With r2SCAN+U+rVV10, we obtain for NiZrSnO$_{6}$ (nickel zirconium tin oxide) (P2$_{1}$2$_{1}$2$_{1}$) a magnetization M of 0.0 Bohr magnetons per atom. With r2SCAN+rVV10, we obtain for Sn$_{2}$IrO$_{6}$ (tin iridium oxide) (Pnnm) (remark: the magnetic order is undecided) a magnetization M of 0.1 Bohr magnetons per atom. Calculations on NbVO$_{4}$F$_{2}$ (P2$_{1}$) with r2SCAN+rVV10 yield a magnetization M of 0.0 Bohr magnetons per atom. With r²SCAN, we obtain for TiWO$_{5}$ (titanium tungsten oxide) (P$\bar{1}$) a magnetization M of 0.0 Bohr magnetons per atom. With r2SCAN+rVV10, we obtain for AlSnAsO4 (P42/m) a magnetization M of 0.0 Bohr magnetons per atom. Calculations on MoGe$_{2}$ (molybdenum germanide) (Pnma) with r²SCAN yield a magnetization M of 0.0 Bohr magnetons per atom. Calculations on C$_{3}$Sb$_{4}$ (P6/m) with r2SCAN+rVV10 yield a magnetization M of 0.0 Bohr magnetons per atom. With r²SCAN, we obtain for Ce$_{3}$EuErN$_{5}$ (cerium europium erbium nitride) (C2/m) (remark: 4f moments left out) a magnetization M of 0.8 Bohr magnetons per atom. With r2SCAN+rVV10, we obtain for CaRuSb$_{2}$Te$_{6}$ (Pmc2$_{1}$) a magnetization M of 0.0 Bohr magnetons per atom. With r2SCAN+rVV10, we obtain for BTe (P-3m1) a magnetization M of 0.0 Bohr magnetons per atom. Calculations on Li$_{2}$CaB$_{6}$Te$_{2}$ (Cm) with r2SCAN+rVV10 yield a magnetization M of 0.0 Bohr magnetons per atom. With r2SCAN+rVV10, we obtain for La2Th2Pu (I4/mmm) a magnetization M of 1.3 Bohr magnetons per atom. With r²SCAN, we obtain for W$_{4}$CrFePtCu (P$\bar{1}$) (remark: the magnetic order is undecided) a magnetization M of 0.0 Bohr magnetons per atom. With r²SCAN, we obtain for VCuSi (vanadium copper silicide) (P6$_{3}$/mmc) a magnetization M of 0.0 Bohr magnetons per atom. Calculations on Cr$_{4}$Si$_{3}$ (chromium silicide) (R$\bar{3}$) with r²SCAN yield a magnetization M of 0.8 Bohr magnetons per atom. Calculations on Y$_{2}$BeO$_{4}$ (yttrium beryllium oxide) (Pnma) with r²SCAN yield a magnetization M of 0.0 Bohr magnetons per atom.